| formula | symmetry | case | method | remark | electron effective mass [m₀] |
|---|---|---|---|---|---|
| tetragonal Hg1 K2 Si1 Te4 | I-42m | under uniaxial strain of +1.5% in the [001] direction | mBJ | - | 0.43 |
| LiH3NBr | P21 | - | LDA | - | 0.43 |
| monoclinic Nb1 O10 P1 Ta2 | Cm | fixed Ta2NbVO10 cell | SCAN | doubtful | 1.32 |
| trigonal Cs1 O8 Sc1 Se2 | P-3m1 | fixed ScTlSe2O8 cell | HSE06 | - | 0.61 |
| C24H56BiI9N4 | P-1 | +3% uniaxial strain along [010] | PBEsol | doubtful | 3.94 |
| Mg2RuH6 | Fm-3m | at 12 GPa | HSE06 | - | 0.68 |
| monoclinic As1 Cs1 H1 | C2/m | - | r2SCAN | - | 0.47 |
| tetragonal K2 O7 Sb2 Sr1 | I4/mmm | - | PBEsol | - | 0.35 |